Calculations on an H atom (no metal; nearest O at 2.59 and 3.43 Å; H at 0.747 Å) at an O vacancy holding two H (charge +1; as H2; the missing O was bonded to 1 Ga and 2 Zn; nearest metals Ga at 1.8 Å, Zn at 2.6 Å, Zn at 2.8 Å, In at 3.1 Å and Ga at 3.7 Å) in InGaZnO4 (amorphous, low density, 4.75 g/cm³) with LAK on r²SCAN geometries (remark: not checked against measurements; a learned potential made the glass; the structure isn't a minimum in HSE06; this form is never the stable one in HSE06) yield an A_iso(¹H) of 5.2 MHz, a ¹H A-tensor principal value (smallest by absolute value) of 3.8 MHz, a principal value of A(¹H) with the second-largest magnitude of 4.5 MHz and a largest-magnitude principal value of the ¹H hyperfine tensor of 7.4 MHz.